## bare TiN(100), reaction Ru(tmm)(CO)3 → Ru(tmm)(CO)2* + CO* (Ru(tmm)(CO)3 = tricarbonyl(trimethylenemethane)ruthenium) at a full inhibitor layer of 1-octanethiol (bound by OctSH → C8H17S* + ½ H2; 5.6 per nm²), less one molecule per cell,, 1.78 nm² cell, gas at 10 Pa
transition-state theory on r2SCAN+rVV10 results
remark: not checked against measurements; a higher saddle may lie on the way; from a constrained structure, not a true saddle; its electronic state is in doubt; the product can fall back, so it assumes a further step that takes 1 s; the reference layer relaxed to a lower form; with estimated vibrations
log10 of the net rate per site in s⁻¹, ignoring competing reactions (150 °C): -32.3
log10 of the net rate per site in s⁻¹, ignoring competing reactions (250 °C): -28.8
log10 of the net rate per site in s⁻¹, ignoring competing reactions (350 °C): -26.3